First-principles data

At the LDA level, KLaSn2O6 (potassium lanthanum tin oxide) (No. 44) (remark: doubtful: it includes the strain energy of another functional's geometry) shows a ΔEf of -2.5 eV per atom.
At the PBEsol level, NiPtO3 (R-3) shows a ΔEf of -0.6 eV per atom.
According to HSE06, In5P4Sb (No. 8) has a ΔEf of -0.3 eV per atom.
According to r2SCAN, Ba2GaAl (R3m) has a ΔEf of -0.4 eV per atom.
At the r2SCAN level, intermetallic Ag2HfZn3 (No. 123) shows a ΔEf of -0.1 eV per atom.
According to r2SCAN+D3(BJ), In2SiGeS6 (No. 8) has a ΔEf of -0.7 eV per atom.
According to LDA, Cu6AlGe (copper aluminum germanide) (No. 187) has a ΔEf of -0.1 eV per atom.
At the LDA level, Heusler Ni2CuSb shows a ΔEf of -0.1 eV per atom.